Simulation summary

| formula | symmetry | system | theory | remark | result |
|---|---|---|---|---|---|
| monoclinic HfO2 | P21/c | Ti on Hf's site next to interstitial H, net spin 0 μB at charge -1 and 1 μB at charge -2, in a metastable form at charge -2 | r²SCAN | one charge is never the lowest (negative U); the pair isn't bound at some charges; such energies were too low in their lab check | vertical photoionization energy (electron release from charge -2) 1.71 eV |
| theta-Al₂O₃ | - | Si_Al, 4-coordinate Al site, mean Al–O bond length 1.77 Å, spin-only moments 1 μB (charge 0) and 0 μB (charge -1) | HISS | one charge is never the lowest (negative U); a lower electronic state was found; such values missed their lab check | vertical photoionization energy (electron release from charge -1) 2.93 eV; vertical emission energy if radiative (hole capture at charge -1) 4.91 eV |